Simulation summary

compound; system; method; remark; outward translational energy of desorbed HfCl4 (estimated, 11.8 eV recoil) [eV]; outward translational energy of desorbed HfCl4 (estimated, 12.45 eV recoil) [eV]; outward translational energy of desorbed HfCl4 (estimated, 18.62 eV recoil) [eV]
amorphous HfO2 with 6.7 OH per nm², then with OH replaced by Cl at 6.7 per nm²; recoil ejection of HfCl4 from the surface, HfCl4 with its shared ligands kicked outward normal to the surface, its Hf bonded to 2 surface O atoms and its Cl atoms making 4 bonds to surface Hf, Hf 2.37 Å under the uppermost atom, 1.19 nm², 0 K; r²SCAN molecular dynamics; "not checked against measurements; a learned potential made the glass"; 0.36; 1.02; 6.52